Computed values

Q: What does r²SCAN give for Zr2TiSnO8 (I-4m2)?
A: The effective mass of electrons is 0.79 mₑ.

Q: What does HSE06 give for a neutral Nᵢ center in ordered Ge₀.₅Si₂.₅N₄ (Pm, No. 6) (calculated in a cell of 28 atoms) (remark: doubtful)?
A: The theoretical largest eigenvalue gap in the neighborhood of the Fermi level is 2.894 eV.